{"compound": "ZnNi₂O₄", "space_group": "Imma, orthorhombic", "system": "under uniaxial strain of -2.25% in the [100] direction", "method": "PBEsol", "longest center-to-vertex distance in the O coordination polyhedron [angstrom]": 2.050, "average strain perpendicular to the loading direction [%]": 0.860}
{"compound": "AlGa₃O₆", "space_group": "Cm, monoclinic", "system": "(010) biaxial strain, ε = +1%", "method": "PBEsol", "longest center-to-vertex distance in the O coordination polyhedron [angstrom]": 2.071, "out-of-plane strain ε⊥ for the (010) orientation [%]": -0.535}